Calculated properties

| Crystal | Symmetry | System | measured | Theory | Theoretical Eg^dir [eV] |
|---|---|---|---|---|---|
| InGaO3 | R-3 | (0001) surface, 18.8 Å film | bulk InGaO3 (β-Ga2O3 type, C2/m): band gap = 3.3 eV (approximate) | HSE06@PBE | 3.311 |
| vacancy-ordered double perovskite Cs₂ZrI₆ | - | (111) surface plane, slab thickness = 6.7 Å | - | SCAN | 2.349 |